First-principles data

| formula | symmetry | case | theory | remark | binding energy to the dislocation (positive if they attract, charge +1) [eV] |
|---|---|---|---|---|---|
| silicon | Fd-3m, cubic | Cr_i at the core of the undissociated 60° dislocation, Burgers vector 1/2⟨110⟩, line along ⟨110⟩, glide plane (111), core structure: glide set, with a 5/7 ring and its core atoms paired along the line, one defect per 15.4 Å of line | r2SCAN meta-GGA | this method missed its lab check; the clean dislocation would itself be charged | 0.52 |